Calculated properties

CoFeCrO4 (space group #91)
functional: HSE
calculated electronic band gap: 2.66 eV

C9H6DyN3O7 (space group #2)
functional: HSE
remark: 4f levels left out
calculated electronic band gap: 3.24 eV

AgPt2S4 (space group P2/m)
functional: r²SCAN
calculated electronic band gap: 0.44 eV

Co4Rh3 (space group #139)
functional: r²SCAN
calculated electronic band gap: 0.00 eV

La8CuAl2 (space group #12)
functional: r²SCAN
calculated electronic band gap: 0.00 eV

Sr3Ca3SnS8 (space group R-3m)
functional: r2SCAN+rVV10
calculated electronic band gap: 1.44 eV

In4GeS3 (space group #59)
functional: HSE
calculated electronic band gap: 0.00 eV

UO2(NO3)2·6H2O (space group #36)
functional: HSE
calculated electronic band gap: 4.82 eV